Computed values

Ba3Mg2In [Cmmm] was studied in r²SCAN, where its width of the photon-energy range with hyperbolic dispersion equals 0.00 eV and its mean interband ε″ (800–2500 nm) equals 25.

Within r2SCAN+rVV10, TiSe2 [#166] is found to have a width of the photon-energy range with hyperbolic dispersion of 0.07 eV and a mean interband ε″ (800–2500 nm) of 14.

Within r²SCAN, Ba5Pt2Zn5 [#12] is found to have a width of the photon-energy range with hyperbolic dispersion of 0.00 eV and a mean interband ε″ (800–2500 nm) of 30.

Within r²SCAN, Sc6Ir5Zn [#71] is found to have a width of the photon-energy range with hyperbolic dispersion of 0.00 eV and a mean interband ε″ (800–2500 nm) of 57.

Sc5HfRh6 [#65] was studied in r²SCAN, where its width of the photon-energy range with hyperbolic dispersion equals 0.00 eV and its mean interband ε″ (800–2500 nm) equals 29.

ScPd2AgGa2 [#164] was studied in r²SCAN, where its width of the photon-energy range with hyperbolic dispersion equals 0.00 eV and its mean interband ε″ (800–2500 nm) equals 34.

Y4Ag3In2 [#12] was studied in r²SCAN, where its width of the photon-energy range with hyperbolic dispersion equals 0.00 eV and its mean interband ε″ (800–2500 nm) equals 33.

Ca3La2Rh2 [#12] was studied in r²SCAN, where its width of the photon-energy range with hyperbolic dispersion equals 0.00 eV and its mean interband ε″ (800–2500 nm) equals 32.

Within r²SCAN, Sr2CuN [#63] is found to have a width of the photon-energy range with hyperbolic dispersion of 0.46 eV and a mean interband ε″ (800–2500 nm) of 9.8.

CaIrInGa [#12] was studied in r²SCAN, where its width of the photon-energy range with hyperbolic dispersion equals 0.00 eV and its mean interband ε″ (800–2500 nm) equals 28.

ScAu6Zn5 [#65] was studied in r²SCAN, where its width of the photon-energy range with hyperbolic dispersion equals 0.00 eV and its mean interband ε″ (800–2500 nm) equals 55.

Within r²SCAN, Ba2Ag3AuGa4 [#115] is found to have a width of the photon-energy range with hyperbolic dispersion of 0.00 eV and a mean interband ε″ (800–2500 nm) of 38.

Within r²SCAN, Sc4Ru3Pt [#166] is found to have a width of the photon-energy range with hyperbolic dispersion of 0.00 eV and a mean interband ε″ (800–2500 nm) of 15.

SrPt2SnSb [#129] was studied in r²SCAN, where its width of the photon-energy range with hyperbolic dispersion equals 0.00 eV and its mean interband ε″ (800–2500 nm) equals 25.

Within r²SCAN, Ca2NiAu3Al4 [P-4m2] is found to have a width of the photon-energy range with hyperbolic dispersion of 0.00 eV and a mean interband ε″ (800–2500 nm) of 49.

Ti6SiSb2 [#189] was studied in r²SCAN, where its width of the photon-energy range with hyperbolic dispersion equals 0.00 eV and its mean interband ε″ (800–2500 nm) equals 42.